DFT-PBEsol run on rhombohedral Pb2CuO2Br (R-3m) finished: theoretical density = 7.445 g/cm3, nearest-neighbor distance averaged over all atoms = 2.243 Å, a = 3.903 Å, lattice constant c = 29.92 Å, average of the 3 shortest interatomic distances from the Pb site = 2.407 Å